At the r²SCAN level, a Ga atom (with a share of the trapped electrons; neighbours O at 1.89, 1.89 and 1.95 Å; nearest metal Zn at 2.53 Å; 1.45 Å from the defect) at an O vacancy (charge 0; the missing O was bonded to 1 In, 1 Ga and 2 Zn; nearest metals Ga at 1.5 Å, Zn at 1.8 Å, In at 2.3 Å, Zn at 2.6 Å and Ga at 3.4 Å) in InGaZnO4 quenched into the amorphous state at 270 K ps⁻¹ (remark: such values missed their lab check; a learned potential made the glass; the structure isn't a minimum in HSE06; includes a lasting rearrangement of the glass) shows a ⁷¹Ga NMR quadrupolar coupling parameter C_Q of -23.2 MHz and a quadrupole asymmetry parameter η of 0.30.